Simulation summary

Calculations on IrRhZnAl (space group #216) (-2.4% biaxial strain in the (110) plane) with PBEsol+DMFT yield a computed band gap of 0.0 eV.
With HSE06 hybrid DFT, we obtain for InGa2N3 (space group I-4m2) (+3% uniaxial strain along [001], other dimensions held) a computed band gap of 1.6 eV.
With HISS, we obtain for Ag2CdVTe4 (space group #121) (-1.5% uniaxial strain along [001], other dimensions held) (remark: doubtful: it relaxed to a cell whose proportions differ from the given one's by over 8%) a computed band gap of 0.0 eV.
Calculations on MgGa2Se2Te2 (space group #5) (-1% biaxial strain in the (100) plane) with r2SCAN meta-GGA yield a computed band gap of 2.0 eV.
With BEEF-vdW, we obtain for Hf2GeN4 (space group #122) (+2.4% uniaxial strain along [001], other dimensions held) a computed band gap of 2.0 eV.
Calculations on ScAl5N6 (space group #156) (+3% biaxial strain in the (0001) plane) with HSE06 hybrid DFT yield a computed band gap of 4.2 eV.
Calculations on Cd2Zn3S2Te3 (space group #160) (at 1.5 GPa) with r²SCAN+SOC yield a computed band gap of 0.2 eV.
With HISS, we obtain for K2TeO3 (space group Cc) a computed band gap of 5.0 eV.
Calculations on zinc-blende ZnSe (at 2 GPa) with DFT-LDA yield a computed band gap of 1.4 eV. In experiments on ZnSe (zincblende, F-43m) at ambient pressure, the band gap is 2.7 eV (298 K).
With r²SCAN+SOC, we obtain for AgRb2GaF6 (space group #164) a computed band gap of 3.5 eV.
With HISS, we obtain for V2RhSi2 (space group #127) a computed band gap of 0.0 eV.
With PBEsol+SOC, we obtain for FeRh3AlGa (space group #139) a computed band gap of 0.0 eV.
With DFT-LDA, we obtain for MnCo3Ni (space group #8) (remark: doubtful) a computed band gap of 0.0 eV.
With r²SCAN50, we obtain for Cs2NiO2 (space group #139) a computed band gap of 7.5 eV.
With DFT (PBEsol), we obtain for V3Mo5 (space group #229) a computed band gap of 0.0 eV.
With HISS, we obtain for chalcopyrite BeSiN2 (space group I-42d) a computed band gap of 5.7 eV.